Compound & System & Method & Remark & Total energy relative to the ferroelectric orthorhombic (Pca2_1) film [meV per formula unit] \\
\hline
tetragonal (P42/nmc) ZrO2 with Gd on 6.25% of the cation sites and compensating vacancies on 1.56% of the O sites & clamped to the polar phase's (001) plane at -1% biaxial strain, in its own lowest orientation, one quasi-random Zr30Gd2O63 cell & DFT-PBEsol & the same calculation in r2SCAN+rVV10 missed its lab check & -2.8 \\
Ga-doped antipolar orthorhombic Pbca Hf$_{0.5}$Zr$_{0.5}$O$_2$ with 6.25% Ga on the cation sites and 1.56% charge-compensating O vacancies on the O sites & clamped to the polar phase's (001) plane at +2% biaxial strain, in its own lowest orientation, one quasi-random Hf15Zr15Ga2O63 cell & DFT (LDA) & not checked against measurements & -11.5 \\
antipolar Pbca phase of ZrO$_2$ with 6.25% Ce substitution on the cation sublattice & clamped to the polar phase's (111) plane at -2% biaxial strain, in its own lowest orientation, one quasi-random Zr30Ce2O64 cell & r²SCAN+rVV10 & not checked against measurements & -12.1 \\
polar orthorhombic (Pca21) Hf0.5Zr0.5O2 with Sc on 6.25% of the cation sites and compensating vacancies on 1.56% of the O sites & clamped to the polar phase's (001) plane at +1% biaxial strain, in its own lowest orientation, one quasi-random Hf15Zr15Sc2O63 cell & HSE06 on r²SCAN+rVV10 geometries & not checked against measurements & -4.6 \\
P21/c monoclinic phase of ZrO$_2$ with Mg dopants at 3.12% of cation sites and charge-neutralizing O vacancies at 1.56% of sites & clamped to the polar phase's (001) plane at -1% biaxial strain, in its own lowest orientation, one quasi-random Zr31MgO63 cell & DFT-r2SCAN & not checked against measurements & -39.0 \\
Ca-doped polar orthorhombic HfO$_2$ (Pca2₁) with Ca on 3.12% of cation sites and charge-compensating vacancies on 1.56% of O sites & clamped to the polar phase's (001) plane at +3% biaxial strain, in its own lowest orientation, one quasi-random Hf31CaO63 cell & HSE06 on r²SCAN+rVV10 geometries & not checked against measurements & -23.2 \\
Sc-doped polar orthorhombic ZrO$_2$ (Pca2₁) with Sc on 6.25% of cation sites and charge-compensating vacancies on 1.56% of O sites & clamped to the polar phase's (111) plane at +2% biaxial strain, in its own lowest orientation, one quasi-random Zr30Sc2O63 cell & r²SCAN+rVV10 & not checked against measurements & 0.0 \\
antipolar o-HfO$_2$ (Pbca) & clamped to the polar phase's (001) plane at -2% biaxial strain, in its own lowest orientation & HSE06 on r²SCAN+rVV10 geometries & not checked against measurements & -55.6 \\
antipolar Pbca phase of Hf$_{0.5}$Zr$_{0.5}$O$_2$ with 6.25% Ce substitution on the cation sublattice & clamped to the polar phase's (111) plane at -1% biaxial strain, in its own lowest orientation, one quasi-random Hf15Zr15Ce2O64 cell & DFT-PBEsol & not checked against measurements & -10.3 \\
P42/nmc tetragonal modification of ZrO$_2$ & clamped to the polar phase's (001) plane at -2% biaxial strain, in its own lowest orientation & RPA@r²SCAN on r²SCAN+rVV10 geometries & the same calculation in r2SCAN+rVV10 missed its lab check & 14.2 \\
Ba-doped polar orthorhombic ZrO$_2$ (Pca2₁) with Ba on 3.12% of cation sites and charge-compensating vacancies on 1.56% of O sites & clamped to the polar phase's (001) plane at +1% biaxial strain, in its own lowest orientation, one quasi-random Zr31BaO63 cell & r²SCAN+rVV10 & not checked against measurements & -5.5 \\
Ge-alloyed polar Pca2₁ ZrO$_2$ with Ge on 6.25% of cation sites & clamped to the polar phase's (001) plane at -1% biaxial strain, in its own lowest orientation, one quasi-random Zr30Ge2O64 cell & DFT-r2SCAN & not checked against measurements & 0.0 \\
Ti-alloyed polar Pca2₁ Hf$_{0.5}$Zr$_{0.5}$O$_2$ with Ti on 6.25% of cation sites & clamped to the polar phase's (111) plane at +1% biaxial strain, in its own lowest orientation, one quasi-random Hf15Zr15Ti2O64 cell & r²SCAN+rVV10 & not checked against measurements & 0.0 \\
Al:HfO$_2$ in the non-polar Pbcn phase, with Al on 6.25% of cation sites and compensating V_O on 1.56% of O sites & clamped to the polar phase's (111) plane at +1% biaxial strain, in its own lowest orientation, one quasi-random Hf30Al2O63 cell & DFT-r2SCAN & not checked against measurements & 18.4 \\
Ce-doped orthorhombic Pbcn HfO$_2$ with 6.25% of cation sites doped & clamped to the polar phase's (001) plane at -1% biaxial strain, in its own lowest orientation, one quasi-random Hf30Ce2O64 cell & HSE06 on r²SCAN+rVV10 geometries & not checked against measurements & -13.3 \\
Hf$_{0.5}$Zr$_{0.5}$O$_2$ in the monoclinic P21/c phase & clamped to the polar phase's (001) plane at +2% biaxial strain, in its own lowest orientation, one quasi-random Hf16Zr16O64 cell & r²SCAN+rVV10 & not checked against measurements & -70.7 \\
polar orthorhombic (Pca21) ZrO2 with Ti on 6.25% of the cation sites & clamped to the polar phase's (001) plane at -3% biaxial strain, in its own lowest orientation, one quasi-random Zr30Ti2O64 cell & DFT-PBEsol & not checked against measurements & -57.3 \\
monoclinic (P21/c) Hf0.5Zr0.5O2 with Y on 6.25% of the cation sites and compensating vacancies on 1.56% of the O sites & clamped to the polar phase's (111) plane at 0% biaxial strain, in its own lowest orientation, one quasi-random Hf15Zr15Y2O63 cell & HSE06 on r²SCAN+rVV10 geometries & not checked against measurements; the monoclinic phase is strongly distorted & 16.1 \\
monoclinic P21/c Hf$_{0.5}$Zr$_{0.5}$O$_2$ doped with 6.25% Si on the cation sites & clamped to the polar phase's (111) plane at -1% biaxial strain, in its own lowest orientation, one quasi-random Hf15Zr15Si2O64 cell & DFT (LDA) & not checked against measurements; the monoclinic phase is strongly distorted & 8.0 \\
Mg-doped polar orthorhombic Hf$_{0.5}$Zr$_{0.5}$O$_2$ (Pca2₁) with Mg on 3.12% of cation sites and charge-compensating vacancies on 1.56% of O sites & clamped to the polar phase's (111) plane at 0% biaxial strain, in its own lowest orientation, one quasi-random Zr16Hf15MgO63 cell & DFT (LDA) & not checked against measurements & 0.0 \\
Ca-doped polar orthorhombic Hf$_{0.5}$Zr$_{0.5}$O$_2$ (Pca2₁) with Ca on 3.12% of cation sites and charge-compensating vacancies on 1.56% of O sites & clamped to the polar phase's (001) plane at -3% biaxial strain, in its own lowest orientation, one quasi-random Zr16Hf15CaO63 cell & HSE06 on r²SCAN+rVV10 geometries & not checked against measurements & -63.9 \\
P21/c monoclinic phase of HfO$_2$ with Mg dopants at 3.12% of cation sites and charge-neutralizing O vacancies at 1.56% of sites & clamped to the polar phase's (111) plane at -1% biaxial strain, in its own lowest orientation, one quasi-random Hf31MgO63 cell & DFT-r2SCAN & not checked against measurements; the monoclinic phase is strongly distorted & 11.1 \\
tetragonal P42/nmc HfO$_2$ with Ba substituting 3.12% of the cation sites and charge-compensating vacancies on 1.56% of the O sites & clamped to the polar phase's (111) plane at 0% biaxial strain, in its own lowest orientation, one quasi-random Hf31BaO63 cell & DFT-r2SCAN & the same calculation in r2SCAN+rVV10 missed its lab check; the tetragonal cell is distorted, and is tetragonal only on average & 53.4 \\
antipolar Pbca phase of ZrO$_2$ with 6.25% Si substitution on the cation sublattice & clamped to the polar phase's (001) plane at -2% biaxial strain, in its own lowest orientation, one quasi-random Zr30Si2O64 cell & r²SCAN+rVV10 & not checked against measurements & -3.6 \\